We ran r²SCAN+rVV10 on triclinic Na₂As₂SeS₃ [#1] and found that its volume per atom is 23.6 A^3/atom.

We ran r²SCAN+rVV10, from the Fermi surface on K3Pd2AuH7 [Pmmm] and found that its average Drude plasma frequency is 4.94 eV.

We ran r2SCAN meta-GGA on orthorhombic SrCa₃Pt [#38] and found that its theoretical VBM–CBM gap is 0.00 eV.

We ran r²SCAN+U on rhombohedral CrMoF₆ [#148] and found that its volumetric mass density is 4.23 g/cc and its E_compound − E_competing phases is -6 meV/atom.